WMoVCrC2 in P4mm; PBEsol; C33: 555.4 GPa; C44: 145.8 GPa; ν_VRH: 0.253; polycrystalline longitudinal sound velocity: 7.411 km/s; polycrystalline shear wave velocity: 4.259 km/s; elastic Debye temperature θD: 635.8 K
Ca2PdCuP2 in P-6m2; PBEsol; C33: 105.5 GPa; C44: 37.80 GPa; free-carrier plasma energy averaged over all directions: 3.946 eV; free-carrier plasma energy in the ab plane: 4.826 eV; c-axis Drude plasma frequency: 0.341 eV; ⟨ρλ⟩ (orientational average): 24.96 10⁻¹⁶ Ω m²
Mg3Zn3Se4Te2 in P3m1; PBEsol; C33: 85.32 GPa; C44: 14.68 GPa; ν_VRH: 0.335; polycrystalline longitudinal sound velocity: 4.109 km/s; polycrystalline shear wave velocity: 2.046 km/s; elastic Debye temperature θD: 230.1 K
Mg2SrS3 in P-3m1; PBEsol; C33: 126.5 GPa; C44: 45.69 GPa; ν_VRH: 0.247; polycrystalline longitudinal sound velocity: 6.204 km/s; polycrystalline shear wave velocity: 3.595 km/s; elastic Debye temperature θD: 435.9 K
Li2ThBr6 in P-31m; rVV10; C33: 25.75 GPa; C44: 5.52 GPa; ν_VRH: 0.292
LaZnSn2 in P4/nmm; PBEsol; C33: 74.21 GPa; C44: 41.31 GPa; ν_VRH: 0.255; polycrystalline longitudinal sound velocity: 3.876 km/s; polycrystalline shear wave velocity: 2.224 km/s; elastic Debye temperature θD: 252.4 K
Nb2TeSe3 in P3m1; rVV10; C33: 50.98 GPa; C44: 12.83 GPa; ν_VRH: 0.265
Mg2YAs2 in P-3m1; PBEsol; C33: 109.5 GPa; C44: 53.98 GPa; ν_VRH: 0.262; polycrystalline longitudinal sound velocity: 5.250 km/s; polycrystalline shear wave velocity: 2.982 km/s; elastic Debye temperature θD: 353.2 K
LiBiSSe in R3m; PBEsol; C33: 62.28 GPa; C44: 22.16 GPa; ν_VRH: 0.257; polycrystalline longitudinal sound velocity: 3.547 km/s; polycrystalline shear wave velocity: 2.030 km/s; elastic Debye temperature θD: 239.3 K
LiCuSc2S4 in I-42m; PBEsol; C33: 60.25 GPa; C44: 14.42 GPa; ν_VRH: 0.403; polycrystalline longitudinal sound velocity: 5.028 km/s; polycrystalline shear wave velocity: 2.030 km/s; elastic Debye temperature θD: 247.4 K
Li2SnSTe2 in P3m1; PBEsol; C33: 47.34 GPa; C44: 21.13 GPa; ν_VRH: 0.344; polycrystalline longitudinal sound velocity: 3.075 km/s; polycrystalline shear wave velocity: 1.498 km/s; elastic Debye temperature θD: 176.5 K
Ti5Pd in P4/mmm; PBEsol; C33: 153.4 GPa; C44: 72.81 GPa; free-carrier plasma energy averaged over all directions: 3.553 eV; free-carrier plasma energy in the ab plane: 3.952 eV; c-axis Drude plasma frequency: 2.578 eV; ⟨ρλ⟩ (orientational average): 10.51 10⁻¹⁶ Ω m²
ZrTi2InC in P4/mmm; PBEsol; C33: 310.0 GPa; C44: 66.25 GPa; free-carrier plasma energy averaged over all directions: 2.795 eV; free-carrier plasma energy in the ab plane: 2.610 eV; c-axis Drude plasma frequency: 3.132 eV; ⟨ρλ⟩ (orientational average): 16.22 10⁻¹⁶ Ω m²
RbInO2 in R-3m; PBEsol+D3; C33: 171.7 GPa; C44: 43.25 GPa; ν_VRH: 0.269; polycrystalline longitudinal sound velocity: 5.030 km/s; polycrystalline shear wave velocity: 2.826 km/s; elastic Debye temperature θD: 377.7 K
ZnGePAs in R3m; PBEsol; C33: 132.6 GPa; C44: 31.88 GPa; ν_VRH: 0.277; polycrystalline longitudinal sound velocity: 4.997 km/s; polycrystalline shear wave velocity: 2.774 km/s; elastic Debye temperature θD: 332.8 K
TiHg2Cu3 in P-3m1; PBEsol; C33: 205.8 GPa; C44: 25.41 GPa; ν_VRH: 0.405; polycrystalline longitudinal sound velocity: 3.720 km/s; polycrystalline shear wave velocity: 1.488 km/s; elastic Debye temperature θD: 203.7 K